{"compound": "first transition state in the aqueous cleavage of the Ge-H bond of Ge(GeH3)2F-H (a cluster model of germanium) by HF", "system": "3 further explicit waters, etchant at 1 mol/L, associative path; at this point: Ge-F forms and 2 H transfers", "method": "ωB97M-V/SMD//B3LYP-D4", "Wiberg bond index of the Ge–H bond to the leaving group": 0.94, "IAO net charge q(Ge) of the central atom [e]": 0.63, "IAO charge on the leaving H [e]": -0.09, "Ge-F Wiberg bond order (forming bond)": 0.18}
{"compound": "transition state in the aqueous cleavage of the Ge-H bond of GeH(GeH3)2-H (a cluster model of germanium) by HF", "system": "3 further explicit waters, etchant at 1 mol/L, direct path with no adduct; at this point: Ge-F forms, Ge-H breaks and 4 H transfers", "method": "ωB97M-V/SMD//B3LYP-D4", "Wiberg bond index of the Ge–H bond to the leaving group": 0.46, "IAO net charge q(Ge) of the central atom [e]": 0.39, "IAO charge on the leaving H [e]": -0.23, "Ge-F Wiberg bond order (forming bond)": 0.28}
{"compound": "first transition state in the aqueous cleavage of the Ge-H bond of Ge(GeH3)(OH)2-H (a cluster model of germanium) by OH⁻", "system": "3 further explicit waters, etchant at 1 mol/L, associative path; at this point: Ge-O forms", "method": "ωB97M-V/SMD//B3LYP-D4", "Wiberg bond index of the Ge–H bond to the leaving group": 0.90, "IAO net charge q(Ge) of the central atom [e]": 1.05, "IAO charge on the leaving H [e]": -0.12, "Ge-O Wiberg bond order (forming bond)": 0.10}
{"compound": "intermediate in the aqueous cleavage of the Ge-H bond of Ge(GeH3)(OH)2-H (a cluster model of germanium) by water", "system": "3 further explicit waters, in pure water, associative path; at this point: adduct", "method": "ωB97M-V/SMD//B3LYP-D4", "Wiberg bond index of the Ge–H bond to the leaving group": 0.89, "IAO net charge q(Ge) of the central atom [e]": 1.02, "IAO charge on the leaving H [e]": -0.14}
{"compound": "first transition state in the aqueous cleavage of the Ge-H bond of GeH(SiH3)(OH)-H (a cluster model of SiGe) by HF", "system": "3 further explicit waters, etchant at 1 mol/L, associative path; at this point: Ge-F forms and 4 H transfers", "method": "ωB97M-V/SMD//B3LYP-D4", "Wiberg bond index of the Ge–H bond to the leaving group": 0.93, "IAO net charge q(Ge) of the central atom [e]": 0.65, "IAO charge on the leaving H [e]": -0.12, "Ge-F Wiberg bond order (forming bond)": 0.25}
{"compound": "intermediate in the aqueous oxidation of the Ge-H bond of GeH(SiH3)F-H (a cluster model of SiGe) by peracetic acid", "system": "3 further explicit waters, etchant at 1 mol/L, multistep oxidation; at this point: adduct", "method": "ωB97M-V/SMD//B3LYP-D4", "Wiberg bond index of the Ge–H bond to the leaving group": 0.94, "IAO net charge q(Ge) of the central atom [e]": 0.68, "IAO charge on the leaving H [e]": -0.10, "Ge–O Wiberg index for the newly created bond": 0.22}
{"compound": "transition state in the aqueous cleavage of the Ge-H bond of Ge(GeH3)3-H (a cluster model of germanium) by F⁻", "system": "3 further explicit waters, etchant at 1 mol/L, direct path with no adduct; at this point: Ge-F forms, Ge-H breaks and H transfer", "method": "ωB97M-V/SMD//B3LYP-D4", "Wiberg bond index of the Ge–H bond to the leaving group": 0.20, "IAO net charge q(Ge) of the central atom [e]": 0.41, "IAO charge on the leaving H [e]": -0.25, "Ge-F Wiberg bond order (forming bond)": 0.44}
{"compound": "GeH3-H with aqueous solvation", "system": "starting structure, before any attack on the bond at the dash", "method": "ωB97M-V/SMD//B3LYP-D4", "Wiberg bond index of the Ge–H bond to the leaving group": 0.97, "IAO net charge q(Ge) of the central atom [e]": 0.40, "IAO charge on the leaving H [e]": -0.10, "E(HOMO) [eV]": -11.562, "lowest unoccupied MO energy (orbital may be spatially diffuse) [eV]": 1.465}
{"compound": "transition state in the aqueous cleavage of the Ge-H bond of Ge(GeH3)2(SiH3)-H (a cluster model of SiGe) by HF", "system": "3 further explicit waters, etchant at 1 mol/L, direct path with no adduct; at this point: Ge-F forms, Ge-H breaks and H transfer", "method": "ωB97M-V/SMD//B3LYP-D4", "Wiberg bond index of the Ge–H bond to the leaving group": 0.46, "IAO net charge q(Ge) of the central atom [e]": 0.23, "IAO charge on the leaving H [e]": -0.22, "Ge-F Wiberg bond order (forming bond)": 0.25}
{"compound": "Ge(SiH3)3-H with aqueous solvation", "system": "starting structure, before any attack on the bond at the dash", "method": "ωB97M-V/SMD//B3LYP-D4", "Wiberg bond index of the Ge–H bond to the leaving group": 0.97, "IAO net charge q(Ge) of the central atom [e]": -0.13, "IAO charge on the leaving H [e]": -0.05, "E(HOMO) [eV]": -9.609, "lowest unoccupied MO energy (orbital may be spatially diffuse) [eV]": 1.008}